First-principles data

Within harmonic transition-state theory on rev-vdW-DF2, the reaction MoHI3* → MoI3* + H* on Mo(110) (remark: this method missed its lab check on barriers; a bond is so stretched that an adsorbate may be little more than its pieces) is found to have a log₁₀(k_−1/s⁻¹), reverse step, per site with θ = 1 for each reacting adsorbate, T = 300 °C of 9.6.
Within harmonic transition-state theory on r2SCAN+rVV10//rev-vdW-DF2, O2* → 2 O* on acac-precovered Ir(111) (1.9 acac/nm²) (1.61 nm² cell, acac: acetylacetonate) (remark: the same calculation in rev-vdW-DF2 missed its lab check on clean surfaces' barriers; the barrier may be too high, as the path starts above the reactants' lowest state) is found to have a log₁₀(k_−1/s⁻¹), reverse step, per site with θ = 1 for each reacting adsorbate, T = 300 °C of -10.3.
Within harmonic transition-state theory on RPBE//rev-vdW-DF2, the reaction Ti(CH3C(CH3)O)* → Ti* + CH3C(CH3)O* on Si-terminated C49-TiSi2(021) (axes a < c < b) (remark: the surface itself rearranges; the saddle has no imaginary mode on a rigid slab) is found to have a log₁₀(k_−1/s⁻¹), reverse step, per site with θ = 1 for each reacting adsorbate, T = 300 °C of 9.6.
the reaction SiH3OC(CH3)(CHC(CH3)(O))* → acac* + SiH3* on Co/Si-terminated CoSi(100) (acac: acetylacetonate) was studied in harmonic transition-state theory on optB88-vdW//rev-vdW-DF2 (remark: the same calculation in rev-vdW-DF2 missed its lab check on barriers; it probably has a faster way to split), where its log₁₀(k_−1/s⁻¹), reverse step, per site with θ = 1 for each reacting adsorbate, T = 300 °C equals 4.6 and its base-10 logarithm of the reactive sticking coefficient at 300 °C equals 0.0.
Within harmonic transition-state theory on rev-vdW-DF2, the reaction Ru(C2H5)Cp(CO)2* + O* → Ru(cyclo[CCHCHCHCH])(C2H5)(CO)2* + OH* on Ru(10-11) (remark: this method missed its lab check on barriers; a ligand is bound by another atom than usual; a pose with a barely broken bond is lower) is found to have a log₁₀(k_−1/s⁻¹), reverse step, per site with θ = 1 for each reacting adsorbate, T = 300 °C of -0.8.
Within harmonic transition-state theory on r2SCAN+rVV10//rev-vdW-DF2, the reaction NH3* → NH2* + H* on Rh(111) precovered with 6.0 N per nm² (1.01 nm² cell) (remark: the same calculation in rev-vdW-DF2 missed its lab check on clean surfaces' barriers; the layer rearranges into a lower form than its reference; the layer has a lower arrangement that the search missed; the slab's lower magnetic state isn't used) is found to have a log₁₀(k_−1/s⁻¹), reverse step, per site with θ = 1 for each reacting adsorbate, T = 300 °C of 4.6.
the reaction Al(N(CH3)2)(acac)* → Al(N(CH3)2)* + acac* on Al-terminated θ-CuAl2(001) (acac: acetylacetonate) was studied in harmonic transition-state theory on RPBE//rev-vdW-DF2 (remark: the surface itself rearranges; DFT didn't follow the whole path), where its log₁₀(k_−1/s⁻¹), reverse step, per site with θ = 1 for each reacting adsorbate, T = 300 °C equals 5.4.
the reaction Si2H6* + Cl* → SiH3SiH2* + HCl* on Si-terminated CoSi2(111) was studied in harmonic transition-state theory on RPBE//rev-vdW-DF2 (remark: a bond is so stretched that an adsorbate may be little more than its pieces; DFT didn't follow the whole path), where its log₁₀(k_−1/s⁻¹), reverse step, per site with θ = 1 for each reacting adsorbate, T = 300 °C equals 1.6.